DFT results

černýite (SnCdCu$_{2}$S$_{4}$), Pd at the Sn position, on 1 of 4 sublattice sites / TM (remark: doubtful: it includes the strain energy of another functional's geometry) / ΔE$_{sub}$: 2.04 eV